crystal & space group & method & result \\
\hline
MgY3Ba3Se8 & R-3m & r2SCAN+rVV10 & resistivity times mean free path along worst axis 50.1 ×10⁻¹⁶ Ω m² \\
Ti5NaSe8 & C2/m & r²SCAN & resistivity times mean free path along worst axis 215 ×10⁻¹⁶ Ω m²; spin polarisation of current -16 % \\
CuNiNb & Immm & r²SCAN & resistivity times mean free path along worst axis 8.67 ×10⁻¹⁶ Ω m² \\
RuLa3Ca & Pmmm & r²SCAN & resistivity times mean free path along worst axis 26.8 ×10⁻¹⁶ Ω m² \\
Ti5Si2As & I4/mcm & r²SCAN & resistivity times mean free path along worst axis 17.0 ×10⁻¹⁶ Ω m² \\
Au5PdMg2 & Pbam & r²SCAN & resistivity times mean free path along worst axis 14.5 ×10⁻¹⁶ Ω m² \\
WTaB2 & Amm2 & r²SCAN & resistivity times mean free path along worst axis 12.3 ×10⁻¹⁶ Ω m² \\
Al8ZnNi6 & R-3 & r²SCAN & resistivity times mean free path along worst axis 19.6 ×10⁻¹⁶ Ω m² \\